First-principles data

When Ti5ZnIn4 (P4/mmm) is calculated with r2SCAN meta-GGA, the real part of the dielectric function at 633 nm is 2.5 and the imaginary dielectric function ε_2(633 nm) is 18.

We ran HSE06 hybrid DFT on Fe3NiP8 (P2/m) and found that its calculated band gap E_g is 0.00 eV.